bare TiN(111), ending in Ti, surface Ti atom (bonded to 6 N; 2.3 Å below the surface's top heavy atom; one of 12 alike); RPBE ΔSCF on r²SCAN+rVV10 geometries (remark: its lab check passed, but had no case like this; its calibration, in a metal, may not carry over); Ti 2p3/2 BE (vs. EF, one-point calibration to experiment) 454.69 eV